fluorinated m-HfO₂ (001) surface, bridging F density 7.6 nm⁻², following replacement of 3.8 O nm⁻² at 2 F per O, periodic surface cell, 1.05 nm² in area / rev-vdW-DF2//r²SCAN+rVV10 (remark: the starting surface has a lower form) / shift of the vacuum level from the unmodified surface, relative to the potential deep in the slab: 1.22 eV
interstitial In near the interface of amorphous Al2O3 on amorphous InGaZn4O7, 1.6 Å into the amorphous InGaZn4O7 from interface 2, bonded to 5 O at charge +3, bonded to 4 O + 1 Zn at charge +1 / HISS (remark: one site in one model; the glass itself may hold the carrier; includes a wider rearrangement of the stack; the defect moves or rebonds away from this site; not converged with the cell's size; its depth differs with its charge; the same calculation in HSE06 missed its lab check) / +3/+1 CTL referenced to the VBM of amorphous InGaZn₄O₇: 3.06 eV
HfO₂ with the monoclinic P21/c structure and dual cation substitution by Y (3.12%) and V (3.12%), zero external stress, random alloy modelled by one Hf₃₀YVO₆₄ SQS / r²SCAN+rVV10 / mass density: 9.882 g/cm3 / effective polar phonon wavenumber: 330 cm-1
(111)B-oriented GaAs with a clean 2×2 surface, reaction Sb(CH3)3(g) → Sb(CH3)2* + CH3* (dissociative adsorption) at two atoms of one trimer (bare As and bare As), slab model with a 1.66 nm² lateral cell / HSE06-D3(BJ)//r²SCAN+rVV10 (remark: not checked against measurements; other bonds change too) / overall reaction energy, from the separated reactants to the product: 0.13 eV
gas-phase ligand-exchange reaction RuHCl₃ + SiH₄ → RuH₂Cl₂ + SiH₃Cl / ωB97X-D3(BJ) (remark: a ground state's spin is unsure; spin-contaminated) / entropy of the singlet transition state relative to the separated reactants at 298 K and 1 bar: -149.2 J/(mol K) / ZPE correction to the singlet barrier height measured from the isolated reactants: 8.2 kJ mol⁻¹
AlN, oxygen–zinc defect pair (O_N–Zn_Al), charge +1, spin 1/2, about Cs symmetry, nucleus: N with 4 Al at 1.89 Å, 2.95 Å from the atom with the most spin, mean of 2 alike / HSE06 / isotropic hyperfine parameter A_iso of ¹⁴N: 1.91 MHz / axial part b of the ¹⁴N hyperfine interaction (A∥ = a_iso + 2b): 2.48 MHz / ¹⁴N nuclear quadrupole coupling constant: 0.33 MHz / EFG asymmetry parameter η: 0.16 / site spin magnetisation (Voronoi-cell integration): 0.044 electrons / s contribution to the site's PAW-sphere spin magnetisation: 0.001 electrons
CuCl2(001), reaction Cu(tfac)* + Cl* → Cu vacancy + CuCl(tfac)(g) (tfac = trifluoroacetylacetonate) at a top Cu atom (originally bonded to 4 Cl), 1.67 nm² cell / RPBE//r²SCAN+rVV10 (remark: not checked against measurements; a lower magnetic state may exist; its electronic state is in doubt) / etch product desorption energy: -0.05 eV
Ti2AlN (space group P63/mmc), Ca migration by the vacancy mechanism, on Al's site, paired with a vacancy of Al / RPBE on r²SCAN geometries (remark: not checked against measurements) / binding energy of the solute–vacancy pair (positive values mean binding): 0.18 eV